First-principles data

We ran DFT-r2SCAN on Zn2SnO4 (P4122) with Si at 6.25% of the Sn positions and a dopant density of 7.7×10^20 cm^-3 (periodically repeated neutral dopants, lattice constants fixed at the undoped r2SCAN values, no SOC) (remark: not checked against measurements) and found that its shift on doping of the lowest level into which the valence band edge splits is -0.004 eV, its spectral weight of the lowest level into which the valence band edge splits is 77 %, its shift on doping of the second-lowest level into which the valence band edge splits is 0.090 eV and its spectral weight of the second-lowest level into which the valence band edge splits is 20 %. We ran DFT-r2SCAN on an O atom (bonded to 2 In and 1 Zn; to 2 In and 2 Ga without the defect; 3.24 Å from the defect) at an O vacancy holding one H (charge -1; as H on metal; the missing O was bonded to 1 In and 2 Ga; nearest metals Ga at 1.7 Å, Ga at 1.8 Å, In at 2.4 Å, Zn at 2.8 Å and Zn at 3.2 Å) in InGaZnO4 (amorphous) (remark: such values missed their lab check; a learned potential made the glass; metals trap two of the electrons, and in HSE06 such forms are almost never as stable as charge +1) and found that its quadrupole coupling C_Q of ¹⁷O is -3.46 MHz and its field-gradient asymmetry η is 0.78.